MgCu₂SnTe₄ [I-42m]
functional: PET-OMat-S (machine-learned potential)
bulk modulus B0: 43 GPa

SrSnN [P4/nmm]
functional: PET-OMAD-S (machine-learned potential)
bulk modulus B0: 65 GPa

SrAuSb [P-6m2]
functional: PET-MAD-S 1.6 (machine-learned potential)
bulk modulus B0: 52 GPa

ZrSn₂Te₆ [P-31m]
functional: r²SCAN+rVV10
remark: doubtful: it relaxed to a cell whose proportions differ from the given one's by over 8%
bulk modulus B0: 30 GPa

Hf₂SnS₆ [C2/m]
functional: rVV10
bulk modulus B0: 37 GPa

ZnZrRuRh [F-43m]
functional: PBEsol
bulk modulus B0: 196 GPa

BaSrLaRuO₆ [R3]
functional: MACE-MPA-0 (machine-learned potential)
remark: not the ground state
bulk modulus B0: 114 GPa

LaHgHfP₃ [P2₁/m]
functional: PBEsol
bulk modulus B0: 77 GPa

Hg₆S₅Te [P3m1]
functional: Stillinger-Weber (force field)
bulk modulus B0: 63 GPa

LiBaP [Cmcm]
functional: PBEsol
bulk modulus B0: 43 GPa

In₄SnGeS₂ [I-4]
functional: LDA
bulk modulus B0: 50 GPa

ScHf4N4 [I4/m]
functional: PET-OMat-S (machine-learned potential)
bulk modulus B0: 198 GPa

ZrTe [P4/nmm]
functional: PBEsol
bulk modulus B0: 62 GPa

VMoP2 [P-3m1]
functional: PBEsol
bulk modulus B0: 214 GPa

V₄Ru₆ZnIn [I4/mmm]
functional: PET-MAD-S 1.6 (machine-learned potential)
bulk modulus B0: 196 GPa

MgAgVO₄ [I-4]
functional: PET-OMat-S (machine-learned potential)
bulk modulus B0: 48 GPa